Calculated properties

Formula  Symmetry  Method  N(E) within ~0.2 eV of EF [states/eV per atom]
Cu3ZnTe4  P-43m  DFT-LDA  0.527